orthorhombic IrSr<sub>2</sub>Ge (Amm2) | rev-vdW-DF2 | heat of formation: -0.4 eV per atom
rhombohedral ordered Mg<sub>0.4</sub>Zn<sub>0.6</sub>S<sub>0.6</sub>Te<sub>0.4</sub> (R3m) | DFT-PBEsol | heat of formation: -0.8 eV per atom